[r2SCAN + transition-state theory with r2SCAN vibrations] ScSi (Cmcm), Sc(i) (remark: this method missed its lab check on diffusion in compounds; uses lower magnetic states in which it wasn't relaxed): base-10 logarithm of the a-axis defect diffusivity in cm²/s at 300 °C = -9.0
[r2SCAN+rVV10] Mg (single atom) / free-standing 1L h-BN with divacancy, initial adsorption site, periodic layer of 70 atoms per supercell: energy of the highest occupied state referenced to the atom-side vacuum level = -5.35 eV, E_LUMO − E_vac (atom side) = -2.45 eV
[hybrid DFT (HSE06)] HfZrO4 (Pc), H(i), ordered alloy, at the energy minimum of the migration path (remark: a rival form or path lies close; not checked against measurements): V_rel (q = +1, EF = VBM) = 1.9 Å3, charge-state +1 relaxation volume, Fermi level pinned to the conduction band edge = 3.6 Å3
[ωB97M(2)//PBE0-D3(BJ)] gas-phase reaction BCl2(SH) → BCl2 + SH (remark: not checked against measurements): bond-breaking enthalpy at 298 K = 442.6 kJ mol⁻¹